DFT (LDA) run on ZrSe3 (P21/m, #11), molybdenum on the zirconium site (MoZr), sublattice concentration 1/12 (remark: doubtful: it includes the strain energy of another functional's geometry) finished: substitutional energy = 3.10 eV